At the MACE-MPA-0 (machine-learned potential) level, ordered Ba$_{0.75}$Sr$_{0.25}$SnO$_{3}$ (P$\bar{4}$2m, no. 111) shows a cell volume per atom of 14.4 Å³ per atom.